Computed values

- monoclinic Ir4In4AlB in C2/m: r²SCAN (remark: doubtful: the cell and its end members may not have kept one structure) Ir2In2B–Ir2In2Al mixing energy (Immm endmembers as reference) -25.28 meV/atom